Simulation summary

ZrPtCuZn (space group F4̄3m) / r2SCAN / interband ε2 (0.5 eV) 52 / interband ε2 (0.75 eV) 35 / interband ε2 (1 eV) 25 / interband ε2 (1.25 eV) 27 / interband ε2 (1.5 eV) 19 / interband ε2 (2 eV) 7.6
RhPt (space group Pmmn) / r2SCAN / interband ε2 (0.5 eV) 222 / interband ε2 (0.75 eV) 88 / interband ε2 (1 eV) 61 / interband ε2 (1.25 eV) 47 / interband ε2 (1.5 eV) 37 / interband ε2 (2 eV) 26